First-principles data

* Ni4SnSiO8 (F-43m): rigid-ion Morse (force field) atomic volume 10.5 Å³ per atom
* Al8Pt3NiRu4 (I4/mmm, no. 139): SevenNet-l3i5 (machine-learned potential) atomic volume 13.7 Å³ per atom
* IrP2 (P21/c, no. 14): PBEsol atomic volume 15.0 Å³ per atom
* Hg5Se2Te3 (I-4m2, no. 119): PET-MAD-S 1.6 (machine-learned potential) atomic volume 33.2 Å³ per atom
* Ni2Al2Co2TaTi (Cm, no. 8): PBEsol atomic volume 12.7 Å³ per atom
* NiPdTe (Pnma, no. 62): r2SCAN atomic volume 16.6 Å³ per atom
* 1T-ZrSe2 (P-3m1): GFN1-xTB (tight binding) (remark: doubtful: it relaxed to a cell whose proportions differ from the given one's by over 8%) atomic volume 24.4 Å³ per atom
* SnNbTi2 (Ama2, no. 40): PBEsol atomic volume 17.6 Å³ per atom